Computed values

Task: estimate the mBJ result for Al4PAs3 (R3m).
Answer: calculated band gap 2.12 eV

Task: estimate the DFT-PBE result for tetragonal ordered W$_{0.5}$Mo$_{0.5}$O$_{3}$ (P4/nmm) (external pressure of 10 GPa).
Answer: volume 13.5 Å³/atom